Simulation summary

## Na3CoF6 (sodium hexafluorocobaltate(III)) (Fm-3m)
MS2 results
total magnetic moment per atom: 0.40 μ_B/atom

## CoAl2 (P-3m1), (11-20) surface, 6.9 Å film
AM05 results
total magnetic moment per atom: 0.25 μ_B/atom